Simulation summary

[HSE06 hybrid DFT] Al4SnGeTe2 [I-4, #82], +1.2% strain applied along the [110] axis: calculated min. direct gap = 1.462 eV, harmonic average of the effective mass of holes over crystal directions = 0.228 m₀, strain-induced change in total energy = 0.998 meV atom⁻¹, uniaxial stress (tension positive) = 0.922 GPa